Simulation summary

Calculations on ordered Sr₀.₅Ca₀.₅Cl₂ in P4/mmm with r²SCAN yield an atomic volume of 26.8 Å³/atom.

With r²SCAN, we obtain for YPtAuAg in I-4m2 (+0.5% uniaxial strain along [001]) (remark: without LO-TO splitting) a top zone-centre optical mode of 186 cm-1.

With HSE06, we obtain for SnBaNaK in F-43m a theoretical Eg (direct) of 1.170 eV.

Calculations on ordered InP₀.₂₅As₀.₂₅Sb₀.₅ in Pmm2 (at 1.5 GPa) with r²SCAN yield a lowest Γ-point phonon frequency excluding acoustic modes (imaginary reported as negative) of 33.84 cm-1.

With optB88-vdW, we obtain for Ir₃Ru₃Ti₃Cd₂Mg in Imm2 (remark: doubtful: it includes the strain energy of another functional's geometry) a MgTiRuIr–CdTiRuIr mixing energy (F-43m endmembers as reference) of -4.672 meV/atom.

With HLE17, we obtain for PtPd₂K₂Te₄ in C2/m a directionally averaged hole effective mass (harmonic mean) of 0.895 m0.

Calculations on Al₂Ge in P6₃/mmc with r²SCAN yield a density of states N(E) averaged over approximately EF ± 0.2 eV of 0.177 states/eV per atom.

Calculations on Ti2InN in R3m (on the lattice of Hf2InN) with PBEsol yield a lowest Γ-point phonon frequency excluding acoustic modes (imaginary reported as negative) of 62.48 cm-1.